Calculated properties

compound & system & method & remark & +1/0 CTL referenced to the VBM of amorphous In2O3 [eV] \\
\hline
interstitial oxygen near the interface between amorphous HfO2 and the underlying amorphous In2O3 & interface 1, 1.0 Å inside the a-In2O3, the +2 charge state binding to 1 Hf and 2 In, the -2 state to 2 Hf and 2 In & HISS & one site in one model; a metastable level in HSE06; the defect moves or rebonds away from this site; not converged with the cell's size; the same calculation in HSE06 missed its lab check & 1.10 \\